NiRu in P4/mmm, cell parameters taken from NiPt
functional: DFT (PBEsol)
total magnetic moment per atom: 0.0 μB per atom

Ru2Co in C2/c
functional: DFT (PBEsol)
total magnetic moment per atom: 0.1 μB per atom